formula & case & functional & remark & result \\
\hline
bare C54-phase TiSi2(001) & surface Ti atom (bonded to 7 Si, and to O and C of the adsorbate; 0.1 Å above the adsorbate-free surface's top heavy atom) beside intact adsorbed CoCp(CO)2, adsorption density 0.64 nm⁻² & r²SCAN ΔSCF on r²SCAN+rVV10 geometries & its lab check passed, but had no case like this; the thin slab distorts; the surface is metastable, as it has a lower form; at best metastable, as a reacted form is lower; a bond of the surface opens & XPS chemical shift of Ti 2p3/2 from the substrate component 0.68 eV; Ti 2p3/2 XPS shift due to initial-state effects, measured from the substrate's own peak 0.92 eV; final-state contribution to the Ti 2p3/2 core-level shift relative to the substrate peak -0.24 eV \\
bare TiN(100) & surface Ti atom (bonded to 5 N, and to S of the adsorbate; 0.1 Å below the adsorbate-free surface's top heavy atom) beside intact adsorbed EtSH, coverage 0.86 per nm² & RPBE ΔSCF on r²SCAN+rVV10 geometries & its lab check passed, but had no case like this & XPS chemical shift of Ti 2p3/2 from the substrate component 0.05 eV \\